Calculated properties

PBEsol run on Cu2CdGeSeS3 [P1] (remark: doubtful: the gap is so narrow that the bands may be inverted) finished: hole conductivity effective mass (directional harmonic mean) = 0.388 mₑ
PBEsol+D3 run on Zn2Ge2P3Sb [C2] finished: hole conductivity effective mass (directional harmonic mean) = 0.141 mₑ
PBEsol+D3(BJ) run on RbAgS [P63/mmc] finished: hole conductivity effective mass (directional harmonic mean) = 0.199 mₑ
MS0 run on LiZnSH [R-3m] finished: hole conductivity effective mass (directional harmonic mean) = 0.666 mₑ